Computed values

formula; space group; system; functional; lowest ω_opt(Γ) (< 0 if imaginary) [cm⁻¹]
monoclinic W-Ta compound W4Ta3; C2/m; -; EAM (force field); 113.5
NiCl2 (nickelous chloride); -; nanosheet; DFT (r2SCAN); 170.6